Calculated properties

With r2SCAN meta-GGA, we obtain for Ti2TaPt3 (space group Imma) a magnetization M of 0.2 μB/atom.

Calculations on MnNbO4 (space group P2/c, #13) with r2SCAN+U yield a magnetization M of 0.0 μB/atom.